[DFT-PBEsol] mercury zinc sulfide (HgZn4S5) (space group R3m), (11-20) slab, d_slab = 3.8 Å: mean distance to the nearest neighbour = 2.264 Å, distance between the film's outermost nuclei = 2.690 Å, shortest distance between two atoms = 2.238 Å
[DFT-PBEsol] (1 1 0) β-Zn2V2O7 surface (space group C2/m), d_slab = 5.0 Å: mean distance to the nearest neighbour = 1.767 Å, distance between the film's outermost nuclei = 4.149 Å, shortest distance between two atoms = 1.711 Å
[DFT-PBEsol] (1 1 0) B3 ZnO surface, d_slab = 8.1 Å: mean distance to the nearest neighbour = 1.916 Å, distance between the film's outermost nuclei = 6.467 Å, shortest distance between two atoms = 1.851 Å
[DFT-PBEsol] (1 1 0) half-Heusler HfNiSi surface, d_slab = 6.1 Å: mean distance to the nearest neighbour = 2.392 Å, distance between the film's outermost nuclei = 4.135 Å, shortest distance between two atoms = 2.358 Å
[DFT-PBE] La, (0001) film, about 9 Å thick, with Sc for the outermost La: mean distance to the nearest neighbour = 3.436 Å, height between the outermost atoms = 5.301 Å, distance from a replaced site to the nearest atom of the rest of the film = 3.436 Å
[DFT-PBE] vanadium manganese nitride (VMnN) (space group I41md), (1 1 0) slab, d_slab = 7.0 Å: mean distance to the nearest neighbour = 1.873 Å, distance between the film's outermost nuclei = 5.801 Å, shortest distance between two atoms = 1.791 Å
[r2SCAN+D3(BJ)] tungsten sulfide (WS3) (space group P4/ncc), 2D slab, 2 ML: mean distance to the nearest neighbour = 2.192 Å, height between the outermost atoms = 11.25 Å, mean spacing of the layers = 5.757 Å
[DFT-PBE] (11-20) wurtzite BeTe surface (space group P63mc), d_slab = 16.0 Å: mean distance to the nearest neighbour = 2.420 Å, distance between the film's outermost nuclei = 14.24 Å, shortest distance between two atoms = 2.362 Å
[DFT-PBEsol] tin oxide (SnO2), slab cut parallel to the (100) plane, thickness ~11 Å, Se replacing the outermost O atoms: mean distance to the nearest neighbour = 2.113 Å, height between the outermost atoms = 12.03 Å, distance from a replaced site to the nearest atom of the rest of the film = 2.571 Å
[DFT-PBEsol] (1 1 0) Ti2VC2N surface (space group I4mm), d_slab = 8.4 Å: mean distance to the nearest neighbour = 2.023 Å, distance between the film's outermost nuclei = 6.436 Å, shortest distance between two atoms = 1.902 Å
[DFT-PBE] cobalt hafnium silicide (Co2HfSi2) (space group I4/mmm), (1 0 0) slab, d_slab = 5.6 Å: mean distance to the nearest neighbour = 2.338 Å, distance between the film's outermost nuclei = 4.049 Å, shortest distance between two atoms = 2.187 Å
[r2SCAN+rVV10] SnGeBi4Te8 (space group C2/m), 2D slab, 2 ML: mean distance to the nearest neighbour = 3.039 Å, height between the outermost atoms = 25.20 Å, mean spacing of the layers = 14.08 Å
[DFT-PBE] (1 1 0) CsCl-type CoSi surface, d_slab = 7.9 Å: mean distance to the nearest neighbour = 2.347 Å, distance between the film's outermost nuclei = 6.073 Å, shortest distance between two atoms = 2.291 Å
[DFT-r2SCAN] Ag2NiSn intermetallic (space group P4/nmm), (1 0 0) slab, d_slab = 8.4 Å: mean distance to the nearest neighbour = 2.645 Å, distance between the film's outermost nuclei = 6.841 Å, shortest distance between two atoms = 2.514 Å
[DFT-r2SCAN] stishovite (SiO2), (0 0 1) slab, d_slab = 8.0 Å: mean distance to the nearest neighbour = 1.687 Å, distance between the film's outermost nuclei = 6.927 Å, shortest distance between two atoms = 1.652 Å
[DFT-PBEsol] cadmium oxide (CdO), slab cut parallel to the (001) plane, thickness ~7 Å, Mg replacing the outermost Cd atoms: mean distance to the nearest neighbour = 2.142 Å, height between the outermost atoms = 4.450 Å, distance from a replaced site to the nearest atom of the rest of the film = 2.060 Å